{"formula": "CsLiCl2", "sg": "P4/nmm", "xc": "DFT (PBEsol)", "mean atomic volume [Å^3/atom]": 27}
{"formula": "Cs2PdF6", "sg": "Fm-3m, No. 225", "xc": "DFT (PBEsol)", "formation energy [eV atom⁻¹]": -2.1}
{"formula": "MnP-type PtGe", "sg": "Pnma, No. 62", "case": "Ga replacing Ge, 1/16 substitution", "xc": "DFT (PBEsol)", "substitution energy [eV]": -0.6}
{"formula": "VAu4", "sg": "I4/m, No. 87", "lab value": "saturation moment per atom 0.2 μB (0 K, approximate value, ordered alloy)", "xc": "DFT (PBEsol)", "magnetic moment [μB/atom]": 0.4}